Q: What does r2SCAN+rVV10 give for AlGa5N5As [P3m1] (at 3 GPa)?
A: The cell parameter a is 3.262 Å, the c is 16.38 Å, the crystal density is 5.726 g/cc, the average nearest-neighbour interatomic distance is 1.964 Å, the minimum first-shell distance around Al is 1.861 Å and the longest Al bond length in the first coordination shell is 1.861 Å.

Task: estimate the r2SCAN meta-GGA result for the cesium rubidium rhodium oxide Cs3RbRhO4 [Cm].
Answer: cell parameter a 10.31 Å, lattice parameter b 6.689 Å, c 6.575 Å, crystal density 5.049 g/cc, average nearest-neighbour interatomic distance 2.364 Å and β (conventional cell) 109.2 °

Task: estimate the r2SCAN meta-GGA result for BaSrZrTaO6 [P4/nmm].
Answer: cell parameter a 5.823 Å, c 8.241 Å, crystal density 7.049 g/cc, average nearest-neighbour interatomic distance 2.192 Å, minimum first-shell distance around Ba 2.912 Å and longest Ba bond length in the first coordination shell 2.952 Å

Task: estimate the r2SCAN meta-GGA result for the magnesium lanthanum tantalum oxide Mg2LaTaO6 [R-3] (at 2.5 GPa).
Answer: cell parameter a 5.546 Å, c 14.25 Å, crystal density 6.097 g/cc, average nearest-neighbour interatomic distance 2.037 Å, minimum first-shell distance around La 2.403 Å and longest La bond length in the first coordination shell 2.403 Å